First-principles data

Ir(MeCp)(cod) adsorbed on Ir(211) precovered with 5.5 H per nm² (1.82 nm² cell, cod: 1,5-cyclooctadiene) was studied in rev-vdW-DF2 (remark: an adsorbate's ring lies on the surface, and has nearly left its metal), where its shortest bond from adsorbate Ir to surface Ir equals 2.69 angstrom, its minimum bond length from adsorbed-species carbon to surface iridium equals 2.13 angstrom, its longest C-C bond length in the adsorbate equals 1.55 angstrom and its longest intra-adsorbate Ir-C bond length equals 2.26 angstrom.